- gaseous GeCl3(OCH2CF3), name: trichloro(2,2,2-trifluoroethoxy)germane: ωB97M-V//ωB97X-D3(BJ) cation relaxation energy (E_relaxed − E_neutral geometry) -0.80 eV, E(anion, optimized) − E(anion, neutral geometry) -1.62 eV